{"compound": "SiMe3(NEt2) adsorbed on bare θ-TaN(0001), ending in Ta", "system": "coverage 1.12 per nm², intact", "method": "r2SCAN+rVV10", "remark": "the surface is metastable, as it has a lower form; at best metastable, as a reacted form is lower in r2SCAN+rVV10", "shortest N_ads–Ta_surf bond distance [Å]": 2.51, "shortest H_ads–Ta_surf bond distance [Å]": 2.23, "maximum adsorption-induced Si–N bond length change [Å]": 0.105, "maximum adsorption-induced C–N bond length change [Å]": 0.043, "maximum adsorption-induced C–H bond length change [Å]": 0.021}